Computed values

Calculations on a neutral P antisite on the As site (site 2 of 3) in tetragonal Ga6PAs5 (No. 115) (24-atom cell, from the pure elements) with DFT-PBEsol yield an E_form of -0.14 eV.

Calculations on a Br-on-S substitution (3-fold site) in cubic titanium gallium sulfide (Ti4GaS8) (No. 216) (3.12% Br) with DFT-r2SCAN yield a unit cell dimension a of 9.974 angstrom, an average distance from the dopant site to its 3 nearest neighbors of 2.587 angstrom and a relative change in volume per atom of 0.153 %.